DFT results

Formula & Space group & Theory & Electron effective mass for density of states calculations [m_0] & Effective density of states in the conduction band at 300 K [cm^-3] & E(next same-spin CB) − E(lowest CB) [eV] & Opposite-spin CB edge relative to the overall CB minimum [eV] & Effective hole mass [m_0] & Density-of-states mass m_d* for holes [m_0] \\
\hline
K₂UI₂Cl₄ & No. 12 & r²SCAN+U & 16 & 1.6e+21 & 0.35 & 0.98 & 3.2 & 1.8 \\